Calculated properties

compound  system  functional  remark  result
H2F3⁻-mediated Si–N bond breaking in the Si(OH)3-NHSi(OH)3 cluster model of silicon nitride in water  explicit solvation by 3 further H2O, 1 mol dm⁻³ etchant, associative mechanism as an alternative to the lowest route found  ωB97M-V/SMD//B3LYP-D4  this method missed its lab check; ωB97M-V's Si-N barriers are far below those from measured etch rates  Gibbs free energy barrier at 25 °C (largest rise from the reactants or any preceding minimum) 39.2 kJ mol⁻¹
the aqueous cleavage of the Sn-O bond of Sn(CH3)(OH)2-OSn(OH)2CH3 (a cluster model of a tin-oxo resist) by H3PO4  3 further explicit waters, etchant at 1 mol/L, an alternative to the lowest path found, a path on which the metal first binds the new group  PBE0-D3(BJ)/SMD//B3LYP-D4  this method missed its lab check; rough, as a constrained structure stands in for a saddle; the metal has fewer neighbors than in many solids, so may react far more easily than its film; the metal may hold too few waters; ωB97M-V's barriers on metals are below measured ones; forms with a further bridge, which can be much lower, were left out  Gibbs free energy barrier at 25 °C (largest rise from the reactants or any preceding minimum) 24.3 kJ mol⁻¹
aqueous cleavage of the Si-Si bond of SiH(OSiH3)(SiH3)-SiH3 (a cluster model of silicon's native oxide) by OH⁻ with N(CH3)4⁺  1 M pre-complexed etchant, +3 explicit H2O, associative route  r²SCAN-D4/SMD//B3LYP-D4  this method missed its lab check; rough, as its top isn't a saddle  Gibbs free energy barrier at 25 °C (largest rise from the reactants or any preceding minimum) 25.2 kJ mol⁻¹; log₁₀(k_TST/s⁻¹) per bond (25 °C, [preassociated etchant] = 1 M) 8.4
the aqueous cleavage of the Ge-O bond of Ge(OH)3-OH by water  3 further explicit waters, in pure water, associative path  ωB97M-V/C-PCM//B3LYP-D4  this method missed its lab check  Gibbs free energy barrier at 25 °C (largest rise from the reactants or any preceding minimum) 65.7 kJ mol⁻¹; log10 k (Eyring, per bond, k in s⁻¹, 25 °C, pure water) 1.3
the aqueous cleavage of the Si-Si bond of Si(OH)2-Si on an edge of a ten-atom cage cut from silicon and capped with H, as on a (100) face (a cluster model of silicon) by HF2⁻ with NH4⁺  3 further explicit waters, etchant at 1 mol/L, its parts already together, associative path  ωB97M-V/C-PCM//B3LYP-D4  this method missed its lab check  Gibbs free energy barrier at 25 °C (largest rise from the reactants or any preceding minimum) 57.8 kJ mol⁻¹; log₁₀(k_TST/s⁻¹) per bond (25 °C, [preassociated etchant] = 1 M) 2.7
the aqueous cleavage of the Al-As bond of Al(OH)2(H2O)-AsH2 (a cluster model of AlAs) by HF  3 further explicit waters, etchant at 1 mol/L, a path on which the metal first binds the new group  r²SCAN-D4/SMD//B3LYP-D4  this method missed its lab check; the metal has fewer neighbors than in many solids, so may react far more easily than its film; the metal may hold too few waters; ωB97M-V's barriers on metals are below measured ones  Gibbs free energy barrier at 25 °C (largest rise from the reactants or any preceding minimum) 40.1 kJ mol⁻¹; log10 of the per-bond transition state theory rate in s⁻¹ at 25 °C in 1 M etchant 5.8
the aqueous cleavage of the Si-N bond of Si(OH)2F-NHSiH3 (a cluster model of silicon nitride) by HO2⁻ (keeping its O-O bond)  3 further explicit waters, etchant at 1 mol/L, associative path  ωB97M-V/C-PCM//B3LYP-D4  this method missed its lab check; ωB97M-V's Si-N barriers are far below those from measured etch rates  Gibbs free energy barrier at 25 °C (largest rise from the reactants or any preceding minimum) 35.6 kJ mol⁻¹; log10 of the per-bond transition state theory rate in s⁻¹ at 25 °C in 1 M etchant 6.6
the aqueous cleavage of the Si-P bond of SiF3-PH2 (a cluster model of phosphorus-doped silicon) by HF2⁻  3 further explicit waters, etchant at 1 mol/L, associative path  PBE0-D3(BJ)/SMD//B3LYP-D4  this method missed its lab check; rough, as its top isn't a saddle  Gibbs free energy barrier at 25 °C (largest rise from the reactants or any preceding minimum) 34.5 kJ mol⁻¹; log10 of the per-bond transition state theory rate in s⁻¹ at 25 °C in 1 M etchant 6.7